First-principles data

HSEsol predicts that the Ta₂Ni₃Zn (101̄0) surface (P6₃/mmc, #194) (8.4 Å film) has a work function Φ of 4.40 eV.
optB88-vdW predicts that NbPt₂ (Fmmm, #69) has a theoretical band gap E_g of 0.00 eV.